DFT results

methylated amorphous SiO2 with 2.8 Si-CH3/nm² and 1.4 OH/nm² (model of SiOCH), reaction O-H* + Ru(PhEt)(Et-chd) → O-Ru(Et-chd)(PhEt·H)* (Ru(PhEt)(Et-chd) = (1-ethyl-1,4-cyclohexadiene)(ethylbenzene)ruthenium), lateral cell area: 1.45 nm² / HSE06-D3(BJ)//r2SCAN+rVV10 (remark: r2SCAN+rVV10 missed its lab check on barriers; a lower path may exist; one patch of a glass that a learned potential made; the slab may have a lower form) / energy barrier with respect to the adsorbed state: 1.57 eV / ΔETS (vs. separated reactants): 0.56 eV